Calculated properties

I_S in BrLuS in Pmmn (1 out of 8) was studied in PET-OMat-S+D3(BJ) (machine-learned potential), where its substitutional energy equals 2.04 eV.